First-principles data

| Compound | Symmetry | System | Theory | Remark | Result |
|---|---|---|---|---|---|
| La3ScO6 | No. 148 | neutral scandium vacancy (site 2 of 2), 40-atom host supercell | SOGGA | - | total magnetization of the cell 3 μ_B; maximum local spin moment 0.121 μ_B |
| HfSn3O8 | No. 3 | nitrogen dopant on an oxygen site (site 4 of 4), sublattice concentration 1/16 | TASK | - | total magnetization of the cell 0.998 μ_B; maximum local spin moment 0.680 μ_B |
| InAl3P4 | No. 115 | neutral indium vacancy, 64-atom host supercell | DFT (LDA) | - | total magnetization of the cell 0.950 μ_B; maximum local spin moment 0.072 μ_B |
| MgV2P2O10 | No. 12 | neutral interstitial phosphorus, 30-atom host supercell | LDA+U | - | total magnetization of the cell 6.998 μ_B; maximum local spin moment 2.258 μ_B |
| X1-Lu2SiO5 | - | copper dopant on a silicon site, sublattice concentration 1/4 | r2SCAN+rVV10 | - | total magnetization of the cell 3 μ_B; maximum local spin moment 1.049 μ_B |
| Cs4RbCuO2Se | No. 123 | fluorine dopant on an oxygen site, sublattice concentration 1/8 | r2SCAN+rVV10 | doubtful | total magnetization of the cell 0.926 μ_B |
| ScCd3InO6 | No. 160 | neutral scandium vacancy, 44-atom host supercell | TASK | - | total magnetization of the cell 3 μ_B; maximum local spin moment 0.328 μ_B |
| CaV2O6 | No. 12 | lead dopant on a vanadium site, sublattice concentration 1/6 | DFT (PBEsol) | - | total magnetization of the cell 1 μ_B; maximum local spin moment 0.653 μ_B |
| LaAlTa2O8 | Cm | neutral Al vacancy, 48-atom cell | DFT (PBEsol) | - | total magnetization of the cell 1 μ_B; maximum local spin moment 0.491 μ_B |
| Bi2O2Te | No. 139 | manganese dopant on a bismuth site, sublattice concentration 1/10 | r2SCAN+rVV10 | - | total magnetization of the cell 4 μ_B; maximum local spin moment 3.361 μ_B |
| PtNiF2 | No. 166 | neutral platinum-on-nickel antisite defect, 36-atom host supercell | hybrid DFT (HSE06) | - | total magnetization of the cell 16.89 μ_B; maximum local spin moment 1.758 μ_B |
| Cs2MoF6 | P-3m1 | Ba substituting for Cs, 1 in 6 | TASK | - | total magnetization of the cell 7.009 μ_B |
| MnFeSi | No. 156 | neutral manganese-on-iron antisite defect (next to 2 Mn and 6 Si), 36-atom host supercell | DFT (PBEsol) | not the ground state; doubtful: the moment doesn't fit the electron count, so bands are partly filled on this k-mesh | total magnetization of the cell 11.84 μ_B; maximum local spin moment 2.176 μ_B |
| MgZn6O7 | No. 160 | neutral zinc vacancy (site 1 of 6), 42-atom host supercell | DFT (PBEsol) | doubtful: the moment doesn't fit the electron count, so bands are partly filled on this k-mesh | total magnetization of the cell 1.839 μ_B; maximum local spin moment 0.318 μ_B |
| VPtSe4 | - | niobium dopant on a vanadium site in a sheet, sublattice concentration 1/6 | DFT (PBEsol) | doubtful: the moment doesn't fit the electron count, so bands are partly filled on this k-mesh | total magnetization of the cell 2.69 μ_B; maximum local spin moment 0.898 μ_B |
| Mn2GeI6 | No. 162 | neutral manganese-on-iodine antisite defect, 27-atom host supercell | r2SCAN+rVV10 | not the ground state | total magnetization of the cell 32 μ_B; maximum local spin moment 4.611 μ_B |
| ZnTe | No. 181 | niobium dopant on a zinc site, sublattice concentration 1/12 | vdW-DF2 | doubtful: the moment doesn't fit the electron count, so bands are partly filled on this k-mesh | total magnetization of the cell 2.89 μ_B; maximum local spin moment 1.776 μ_B |
| KYRuH6 | No. 216 | neutral yttrium vacancy, 72-atom host supercell | vdW-DF2 | - | total magnetization of the cell 3.001 μ_B; maximum local spin moment 0.556 μ_B |
| Co | No. 225 | lead on a lattice site, sublattice concentration 1/27 | DFT (r2SCAN) | doubtful | total magnetization of the cell 45.99 μ_B |
| AgZn3InS5 | P1 | Sb substituting for S (site 2 of 10), 1 in 20 | DFT (r2SCAN) | - | total magnetization of the cell 1 μ_B; maximum local spin moment 0.262 μ_B |
| In2SiO5 | No. 2 | magnesium dopant on an indium site (site 4 of 4), sublattice concentration 1/8 | DFT (r2SCAN) | - | total magnetization of the cell 1 μ_B; maximum local spin moment 0.163 μ_B |
| LaAgCdP2 | No. 156 | cobalt dopant on a silver site, sublattice concentration 1/9 | WC | - | total magnetization of the cell 2 μ_B; maximum local spin moment 1.728 μ_B |
| Zn3V2O8 | Cmce | Te substituting for V, 1 in 4 | mBEEF | - | total magnetization of the cell 0.998 μ_B; maximum local spin moment 0.304 μ_B |
| MgCdTe2 | R3m | Bi substituting for Mg (site 1 of 2), 1 in 8 | optPBE-vdW | - | total magnetization of the cell 0.977 μ_B; maximum local spin moment 0.328 μ_B |